Computed values

Task: estimate the rev-vdW-DF2 result for InGe2BiSe5 in P3m1.
Answer: density 6.251 g/cm³, mean distance to the nearest neighbour 2.738 Å, lattice constant a 4.000 Å, lattice constant c 16.56 Å and mean distance from the In site to its 6 nearest neighbours 2.818 Å

Q: What does revTPSS give for Sc3TaO7 in C222_1?
A: The electron effective mass is 1.41 electron masses.

Task: estimate the PBE result for ordered CoGa0.5Al0.5 in P4/mmm (-0.8% biaxial strain parallel to (100)) (remark: without LO-TO splitting).
Answer: highest zone-center phonon 356 cm⁻¹

Q: What does LDA give for a sheet of SnO?
A: The electron affinity is 2.78 eV.